compound; space group; case; method; result
Nd6TbSe8; Fm-3m; -; r2SCAN, with independent particles; "extinction coefficient κ of the film at a wavelength of 365 nm 0.62; optical constant n of the film at a wavelength of 365 nm 2.52"
SrB2S4 (010); P2_1/c; -; r2SCAN; E_surf 0.25 J/m²
Nb4SiC2 (023); Cmcm; -; r2SCAN; E_surf 2.42 J/m²
InHf3N2; P6_3/mmc; -; the Boltzmann equation for a metal (on r2SCAN's electron-phonon coupling, with PBEsol's spin-orbit correction); "electron MFP at room temperature (r²SCAN, incl. SOC correction if any) 3.6 nm; phonon-limited electrical resistivity at room temperature (r2SCAN, including any spin-orbit correction) 67.57 μΩ·cm; r2SCAN resistivity of a square wire of width 8 nm at room temperature, including any spin-orbit correction 87.6 μΩ·cm; electron Drude lifetime τD at room temperature from r2SCAN, with spin–orbit correction if any 8.7 fs; resistivity anisotropy ρ_max/ρ_min (r2SCAN, with any spin-orbit correction) 1.08; minimum over directions of the phonon-limited resistivity ρ at room temperature (r2SCAN, with SOC correction if any) 65.90 μΩ·cm"
Zn3Al2SeS5; P1; -; HSE06; net magnetic moment μ 0.00 μB/atom
rock salt TiC; -; -; r2SCAN, from the Fermi surface; mean intraband plasma frequency 3.83 eV
AgZn2InTe4; I-42m; -; r2SCANh; E_f -0.51 eV per atom
LiAg2Ge; Fm-3m; -; Meep, on r2SCAN; "extinction ratio of the wire grid at 248 nm 21.4 dB; WGP transmission T (λ = 248 nm) 46 %"
CsPt2P2 (110); C2/m; -; r2SCAN; work function Φ 4.00 eV
double perovskite Ba2InTaO6; -; -; HSE06; cell volume per atom 14.2 A^3/atom
Li4Ba3As4; Immm; -; r2SCAN+rVV10; bulk elastic modulus 41 GPa
Hf2N2S; Immm; -; AMSET without the carriers' screening of phonons (r2SCAN's bands fitted to HSE06's, with spin-orbit coupling); "electron mobility at 600 K (AMSET) 14 cm²/(V s); maximum n-type power factor at 600 K (AMSET) 15.5 μW/(cm K²); S (AMSET, ne = 10¹⁹ cm⁻³, T = 600 K) -427 uV/K; maximum figure of merit zT under electron doping at 600 K using an assumed lattice thermal conductivity 0.57; electron drift mobility along the second-best axis at T = 600 K from AMSET 20 cm²/(V s); polar optical phonon scattering rate of electrons in the pure crystal at 600 K 174.2 per ps"
Ni5Zn2Sn; Cmmm; spin-orbit: if heavy; the Boltzmann equation for a metal (r2SCAN, scaled by Ziman's formula, with PBEsol's spin-orbit correction); phonon contribution to the resistivity at 77 K from Ziman's formula with the r2SCAN functional and any spin-orbit coupling (SOC) correction 2.01 μΩ·cm
TbScS3; Pnma; -; r2SCAN+rVV10; "density 4.73 g/cm3; energy above the lowest-energy combination of other phases 2 meV/atom"
Re2N; P6_3/mmc; -; r2SCAN, from the Fermi surface; mean intraband plasma frequency 5.42 eV
V2Ru2Ge; I4/mmm; -; phonons alone in r2SCAN, at 300 K; electronic mean free path ℓ at room temperature calculated with r²SCAN 5.5 nm